First-principles data

formula	space group	system	functional	remark	result
diamond cubic silicon	Fd-3m	Al_Si–Ni_i center, charge -1, Cs symmetry, atom: the defect's Al, with 4 Si and 1 Ni as neighbours	r2SCAN meta-GGA	-	Einstein frequency along the stiffest axis (all other atoms fixed) 409 cm-1; Einstein-oscillator wavenumber ν̃_E for one atom vibrating along its second-stiffest axis in an otherwise rigid lattice 325 cm-1; single-atom vibrational frequency in the softest direction with all other atoms frozen 273 cm-1; Einstein frequency along the stiffest axis (all other atoms fixed, 64-site supercell, single k-point) 414 cm-1
amorphous mixed oxide of indium, gallium and zinc in the atomic proportions 2:3:1	-	O atom (bonded to 1 In and 2 Ga; 3.63 Å from the defect) at interstitial H (charge -1; as a hydroxyl; nearest metals Zn at 2.2 Å, In at 2.4 Å, In at 2.6 Å, In at 2.8 Å and Ga at 3.3 Å)	r2SCAN meta-GGA	such values missed their lab check; a learned potential made the glass; metals trap two of the electrons, and in HSE06 such forms are almost never as stable as charge +1	¹⁷O quadrupolar coupling constant C_Q 5.67 MHz; ηQ 0.25
zinc blende indium phosphide	F-43m	In_P center, charge +1, spin 3/2, about Td symmetry, nucleus: P with 4 In at 2.55 to 2.56 Å, 8.38 Å from the atom with the most spin, mean of 12 alike	HSE06 hybrid DFT	the isotropic part lacks core polarization	³¹P Fermi contact hyperfine constant 6.60 MHz; ³¹P anisotropic hyperfine coupling constant b (A∥ = a + 2b) 1.70 MHz
amorphous In-Ga-Zn oxide (In:Ga:Zn = 1:3:2)	-	In atom (bonded to 6 O at 2.07 to 2.32 Å), defect-free, quenched sample 8	r2SCAN meta-GGA	such values missed their lab check, which had only other elements; a learned potential made the glass	¹¹⁵In quadrupolar coupling constant C_Q -195 MHz; ηQ 0.78
glassy Ga2O3	-	Ga atom (bonded to 4 O; 3.96 Å from the defect) at an O vacancy with one H 2.4 Å away (charge -1; as H on metal; the missing O was bonded to 4 Ga; the metals nearest to the vacant site are Ga at 1.2 Å, Ga at 1.5 Å, Ga at 3.2 Å, Ga at 3.4 Å and Ga at 3.4 Å)	LAK on r2SCAN geometries	such values missed their lab check; a learned potential made the glass; metals trap two of the electrons	⁷¹Ga quadrupole coupling C_Q (eQV_zz/h) 13.4 MHz
aqueous cleavage of the Si-Si bond of SiH3-SiH3 (a cluster model of silicon) by F⁻	-	explicit solvation by 4 further H2O, 1 mol dm⁻³ etchant, by an associative mechanism	ωB97M-V/C-PCM//B3LYP-D4	this method missed its lab check; the change with temperature is unreliable; rough, as its top isn't a saddle	common logarithm of the transition-state theory (TST) rate per bond per second in 1 molar etchant at 80 °C -0.2
Ga-Zn-O in the amorphous phase (Ga:Zn at. ratio 5:1)	-	O atom (bonded to 2 Ga and 1 Zn at 1.84 to 1.97 Å), quenched, defect-free, sample ID 5	r2SCAN meta-GGA	such values missed their lab check; a learned potential made the glass	¹⁷O quadrupolar coupling constant C_Q 5.55 MHz; ηQ 0.61
an adlayer of Cp on Rh(100)	-	1.16 nm² cell	rev-vdW-DF2	-	surface work function at 0.9 adsorbates/nm² 4.66 eV; mean atoms-in-molecules (Bader) net charge per adsorbate at 0.9 per square nanometre -0.16 e; surface work function at 1.7 adsorbates/nm² 4.18 eV; mean atoms-in-molecules (Bader) net charge per adsorbate at 1.7 per square nanometre -0.23 e; surface work function at 2.6 adsorbates/nm² 3.92 eV; mean atoms-in-molecules (Bader) net charge per adsorbate at 2.6 per square nanometre -0.28 e
In-Zn-O in the amorphous phase (In:Zn at. ratio 2:1)	-	O atom (bonded to 3 In at 2.04 to 2.06 Å), quenched, defect-free, sample ID 7	r2SCAN meta-GGA	such values missed their lab check; a learned potential made the glass	¹⁷O quadrupolar coupling constant C_Q 4.87 MHz; ηQ 0.53
Ga-Zn-O in the amorphous phase (Ga:Zn at. ratio 1:1)	-	O atom (bonded to 2 Ga and 1 Zn; 2.67 Å from the defect) at an O vacancy holding two H (charge 0; as two H on metals; the missing O was bonded to 2 Ga and 1 Zn; nearest metals Ga at 1.7 Å, Ga at 2.9 Å, Ga at 3.1 Å, Zn at 3.6 Å and Ga at 3.7 Å)	HSE06 on r2SCAN geometries	such values missed their lab check; a learned potential made the glass; includes a lasting rearrangement of the glass	¹⁷O quadrupolar coupling constant C_Q 5.54 MHz
hydroxylated α-cristobalite SiO2(101) (single silanols, 4.9 OH/nm²)	-	reaction O-AlMeCl* + NH2 → O-AlCl(CH2)* + NH3 (hydrogen abstraction by a radical; following O-H* + AlMe2Cl → O-AlMeCl* + CH4; the grafted Al is bonded to one O and one OH of the surface), A_cell = 1.63 nm²	HSE06-D3(BJ)//r2SCAN+rVV10	not checked against measurements; a lower path may exist; depends by tenths of an eV on whether the radical is hydrogen-bonded; depends on whether the radical takes a hydrogen bond	activation energy Ea measured from the adsorbed state 0.34 eV; barrier height measured from the separated reactants 0.22 eV; ΔE‡_rev (adsorbed products → TS) 0.66 eV
Ge(100)-(2×1), with one SH and one H on each dimer, and every SH on the same side of the row	-	surface S atom (bonded to H and Ge, and to In of the adsorbate; 0.2 Å below the adsorbate-free surface's top heavy atom) beside the adsorbed product of the step S-H* + InMe3 → S-InMe2* + CH4, coverage 0.78 per nm²	r2SCAN on r2SCAN+rVV10 geometries	the product may have lower forms	Q_Bader of S (ground state) -0.41 e; final-state partial charge on S from Bader analysis, including the charge of the core hole -0.31 e
bare m-HfO2(001) surface	-	ordered monolayer of the phosphonic acid C6H6F9O3P (R-PO(OH)2 → RPO3H* + H*, R = 1H,1H,2H,2H-perfluorohexyl, H* on a surface anion), coverage 3.79 molecules nm⁻², 1 per surface cell	r2SCAN+rVV10 on rev-vdW-DF2 geometries	this kind of calculation missed its lab check; such changes were mostly too negative; the surface may rebuild to a lower form	work function shift ΔΦ on coating (vacuum-level step, excluding band bending) 0.14 eV
OH-terminated amorphous Al2O3 (7.2 OH nm⁻²)	-	C atom (bonded to O and 3 C; one of 4 alike) of intact adsorbed Hf(OtBu)4, surface coverage 0.45 nm⁻²	r2SCAN ΔSCF on r2SCAN+rVV10 geometries	not checked against measurements; one small patch, and a learned potential made the glass; the surface is metastable, as it has a lower form; partly dissociated, with a bond stretched by over 18%; a bond of the surface opens	core-level C 1s binding-energy shift (relative to C bonded to O and 3 C in gaseous Hf(OtBu)4) -0.39 eV; initial-state part of the C 1s shift (relative to C bonded to O and 3 C in gaseous Hf(OtBu)4) 0.24 eV; final-state (screening) part of the C 1s shift (relative to C bonded to O and 3 C in gaseous Hf(OtBu)4) -0.63 eV
SiO2/Si(001) stack	-	added Al atom (bonded to 3 O at 1.67 to 1.69 Å; 3.2 Å into the amorphous SiO2 from the interface) at a Si dangling bond (backed by three O) with Al in place of the Si (charge 0; 3.2 Å into the amorphous SiO2 from the interface) in a stack	HSE06 hybrid DFT	one small model of the interface	aluminum partial atomic charge (IAO scheme, ground state) 1.50 e
Hf0.75Zr0.25O2 + 6.25 at.% Sr (cation basis), orthorhombic Pbca, antipolar, with 3.12% of O sites empty to balance the dopant charge	-	zero external stress, random alloy modelled by one Hf23Zr7Sr2O62 SQS	r2SCAN+rVV10	-	Sr effective coordination number 5.9; average length of bonds to Sr 2.458 Å; Hf effective coordination number 6.6; average length of bonds to Hf 2.124 Å; Zr effective coordination number 6.5; average length of bonds to Zr 2.146 Å
a shorted capacitor of polar (Pca21) Hf0.5Zr0.5O2 (001) between Ti-ended TiN(111) electrodes	-	8 cation planes thick, ordered alloy, rock-salt TiN strained to fit the film, abrupt single-domain model, polarization counted from cubic fluorite, with Mo in place of the metal of the electrode's first plane at its top interface, polarized away from the top interface	r2SCAN+rVV10	not checked against measurements; the film became distorted at an interface	Pz(film center)/Pz(bulk) 82 %
reaction Ni(dmap)2* → Ni(dmap)* + dmap* on Ni/Si-terminated NiSi(010) (axes b < a < c)	-	dmap: 1-dimethylamino-2-propoxide	r2SCAN+rVV10//rev-vdW-DF2	the same calculation in rev-vdW-DF2 missed its lab check; the top lies below the separated reactants or products	intrinsic activation energy of the surface step, from the adsorbed reactant -0.08 eV; transition-state energy referenced to the vapor-phase reactant -4.08 eV
glassy InGaZnO4	-	In atom (neighbours O at 2.09, 2.12, 2.13 and 2.24 Å; H at 2.12 Å; nearest metal Ga at 3.27 Å; 2.12 Å from the defect) at an O vacancy holding one H (charge 0; as H on metal; the missing O was bonded to 3 In and 1 Zn; nearest metals Zn at 1.8 Å, In at 1.9 Å, In at 2.3 Å, In at 2.3 Å and Ga at 3.5 Å)	LAK on r2SCAN geometries	a learned potential made the glass; it may ionize in a larger cell; this form is never the stable one in HSE06	s-channel spin population in the atom's projector augmented-wave sphere 0.011 electrons; p spin population ρp inside the atom's PAW sphere 0.015 electrons; d contribution to the atomic spin moment inside the PAW sphere 0.004 electrons
zinc-blende ZnSe	F-43m	Sn on Zn's site, net spin 1 μB at charge +1 and 0 μB at charge 0	DD-r2SCAN	such values missed their lab check	vertical emission energy for radiative capture of an electron by the defect in charge state +1 0.70 eV; E_opt (vertical), electron photoionization to the conduction band from charge 0 1.57 eV; vertical photoluminescence energy for hole capture at charge 0 1.24 eV; vertical optical ionization energy, hole to the valence band, initial charge state +1 2.11 eV
a 3-atom Rh cluster on bare monoclinic WO3(001)	-	unreacted with the surface	DFT (PBEsol)	the same calculation in r2SCAN+rVV10 missed its lab check; an atom lies within the surface; the flat form isn't level	energy of the non-flat (heaped or upright) geometry referenced to the flat-lying geometry 0.46 eV
the reaction Si3H8* → SiH3SiH2* + SiH3* on Si-terminated tetragonal MoSi2(112) precovered with 4.0 N(CH3)2 per nm²	-	1.24 nm² cell	RPBE//rev-vdW-DF2	only an estimate, as no saddle converged; the reactant is unbound in this method, so this means little	intrinsic activation energy of the surface step, from the adsorbed reactant 2.46 eV
Pca2₁ ZrO2 with 6.25% Nd on cation sites, compensated by vacancies on 1.56% of O sites	-	(001) epitaxial film, 0% biaxial strain, alloy modeled by one Zr30Nd2O63 SQS	DFT-LDA	not checked against measurements	a 5.234 Å; b lattice parameter 5.039 Å; lattice constant c 5.069 Å
beta-silicon nitride	P6_3/m	Al_Si–B_Si center, most favourable atomic arrangement for each defect charge	DD-r2SCAN	not checked against measurements	relaxation volume in charge state 0 -0.3 Å3; dE_f/dε for biaxial strain in the (001) plane, tension positive, q = 0 -215 meV/%; minimum ∂E_form/∂ε over orientations, uniaxial tension along [100] with lateral relaxation, charge state 0 -141 meV/%; strain derivative of the defect formation energy for uniaxial stress along [100] (tensile strain positive), charge state 0, maximum over defect orientations 20 meV/%
amorphous Al2O3 on amorphous InGaZnO4	-	Al atom (bonded to 4 O at 1.77 to 1.96 Å and 1 F at 1.78 Å; bonded to the added F; 3.3 Å into the amorphous Al2O3 from the other interface) at an O vacancy with added 2 F (charge 0; 5.6 Å into the amorphous Al2O3 from the interface) in a stack	PBEsol ΔSCF on HSE06 geometries	atoms' shifts narrowly missed their lab check; one small model of the interface; the frozen core made Al's shifts 12% off in test molecules	ΔEB(Al 2p) relative to the same atom in the defect-free system 0.45 eV; ΔEB^initial(Al 2p) vs. the same atom without the defect 0.39 eV; final-state term of ΔEB(Al 2p) relative to the same atom in the defect-free model 0.06 eV
cobalt	P6_3/mmc	pure shear stress on the (11-22) plane in the [11-2-3] direction	r2SCAN meta-GGA	-	shear force per unit deformed area at 1.4% shear strain 1.40 GPa; shear force per unit deformed area at 2.4% shear strain 2.37 GPa; shear force per unit deformed area at 3% shear strain 2.82 GPa; shear force per unit deformed area at 3.5% shear strain 3.21 GPa; shear force per unit deformed area at 4.4% shear strain 3.46 GPa
otherwise H-covered C(001)-2×1 (diamond)	-	reaction C2H2(g) → C2H2* (addition to dangling bonds; one C atom bonds to each site) at the two atoms of one dimer (bare C and bare C), in-plane supercell area 1.01 nm²	r2SCAN+rVV10	-	length of the shorter of the two new C–C bonds in the product 1.52 Å; product r(C–C), max of 2 new bonds 1.52 Å
gaseous Mg(NEtMe)2	-	name: bis(ethylmethylamido)magnesium	ωB97M-V//ωB97X-D3(BJ)	-	Mg-centred 3s character of the orbital holding the additional electron in the structurally relaxed anion 54 %; N-centred 2p character of the orbital holding the additional electron in the structurally relaxed anion 6 %; N-centred 2s character of the orbital holding the additional electron in the structurally relaxed anion 5 %; proportion of the additional electron's orbital in the relaxed negative ion not described by the free atoms' occupied shells 32 %; r_rms of the extra electron's orbital in the relaxed anion 2.5 Å
P at the Cu(111)/Ta-terminated rock-salt TaN(111) coincidence interface	-	lowest-energy site, one solute atom per 0.72 nm², 13:9 surface unit cell match, twist angle 13.9°, TaN strain -2.3% and -2.3%	r2SCAN meta-GGA	an idealized interface, with no sites tried inside the TaN; the partner has distorted	shortest P-Cu distance from the solute 2.25 Å; shortest P-Ta distance from the solute 2.41 Å; Bader charge of the phosphorus solute -0.69 e; site volume of the P solute from Voronoi tessellation 10.6 Å3
hafnium carbide	Fm-3m	W_Hf center, chemical potentials bounded by the elemental phases or spontaneous vacancy formation, competing compounds not considered	r2SCAN meta-GGA	not checked against measurements	heat of solution of bulk tungsten at the Hf-rich limit 1.22 eV; heat of solution of bulk tungsten at the C-rich limit -0.22 eV
amorphous TiSi2O6	-	one Kr atom, at one cell's bottleneck, in a ring of 1 Ti, 7 Si and 8 O atoms, centred 1.77 Å from the nearest atom of the undisturbed glass, closest contact Kr to O 2.76 Å	transition-state theory on r2SCAN+rVV10	not checked against measurements; a learned potential made the glass; uncertain by an order of magnitude or more; a real film may be far more permeable	log₁₀ gas permeability in mol·m/(m²·s·Pa), that cell, dilute limit, 25 °C -44.6; log₁₀ gas permeability in mol·m/(m²·s·Pa), that cell, dilute limit, 200 °C -33.5; log₁₀ gas permeability in mol·m/(m²·s·Pa), that cell, dilute limit, 400 °C -27.8; log₁₀ gas permeability in mol·m/(m²·s·Pa), that cell, dilute limit, 900 °C -22.1
amorphous SiOCN containing 11 atomic percent hydrogen (modeled as Si40O40N18C10H14)	-	reaction Si-O + HBr → Si-Br + H-O of one molecule with one Si-O bond, breaking one 1.63 Å bond, chosen for its low saddle-point energy, between an attacked Si with 4 O ligands and a leaving O linking 2 Si at an angle of 144°	rev-vdW-DF2 on r2SCAN+rVV10 geometries	the same calculation in r2SCAN+rVV10 missed its lab check on reaction energies; the glass is a bond-switching model	reaction energy ΔE referenced to the isolated molecule and the bare glass, negative if favorable -0.13 eV